ordered Cd<sub>0.6</sub>Zn<sub>0.4</sub>S (R3m)
functional: HSE06
theoretical band gap: 2.3 eV

MgSe (R3m), +3% strain along the [1-100] axis, no transverse cell relaxation
functional: HSE06
theoretical band gap: 3.4 eV
lab value: unstrained MgSe (zinc blende, F-43m): band gap 4.05 eV (300 K)